Simulation summary

With r2SCAN with semicore states, we obtain for the 32 In atoms in amorphous In-Ga-Zn-O (In:Ga:Zn = 4:2:3) (pristine, quenched model 1) (remark: such values missed their lab check, which had only other elements; a learned potential made the glass) a mean size of the quadrupole coupling C_Q of ¹¹⁵In (over all) of 212 MHz, a mean size of the quadrupole coupling C_Q of ¹¹⁵In (over the 14 bonded to 5 O) of 217 MHz and a mean size of the quadrupole coupling C_Q of ¹¹⁵In (over the 17 bonded to 6 O) of 197 MHz.